DFT results

amorphous HfO2 on amorphous Al2O3, Hf atom (bonded to 7 O at 2.04 to 2.61 Å; 3.4 Å into the amorphous HfO2 from the interface) in a stack by HSE06 ΔSCF (remark: atoms' shifts narrowly missed their lab check; one small model of the interface; the frozen core made Hf's shifts 21% too large in test molecules) → Hf 4f binding energy shift relative to the average inside the amorphous HfO2 0.28 eV